Calculated properties

| Crystal | Space group | Case | Method | Result |
|---|---|---|---|---|
| rhombohedral KAsF6(11-20) surface | R-3m, #166 | 11.2 Å film | HISS | computed minimum direct band gap 9.422 eV |
| tetragonal BaAgGaGe2(100) surface | I-4m2, #119 | 4.6 Å film | PBEsol | workfunction 3.38 eV |